At the RPBE on rescaled PBEsol geometries level, brittle cleavage along a (0001) sheet of V solutes occupying Co lattice sites in Co (cobalt) (space group #194) (4.78 V per nm² or 1 per 4 primitive cells of the plane, neutral cell, cut between atomic planes 1.98 Å apart) (remark: not checked against measurements) shows a change in rigid work of separation per V atom relative to the pure crystal of 0.17 eV, a σ_max of the rigid traction–separation curve (estimated at the PBEsol peak position) of 29.1 GPa and an estimated change in peak cohesive stress (σ_max − σ_max,pure)/σ_max,pure at the PBEsol peak-traction opening of 0.5 %.